First-principles data

Formula  Symmetry  System  Method  Result  expt.
AlInZnS4  I-4  -  r²SCAN  ρ_calc 3.555 g/cm^3; mean nearest-neighbour distance 2.309 Å; unit-cell parameter a 5.320 Å; unit-cell parameter c 11.07 Å; In-site bond length averaged over the 4 nearest neighbours 2.472 Å  -
B4 magnesium selenide  -  ε_biax = +2% in the (0001) plane, all other strains zero  RS-DDH  calculated band gap Eg 4.0 eV  unstrained MgSe (zinc blende, F-43m): band gap 4.05 eV (300 K)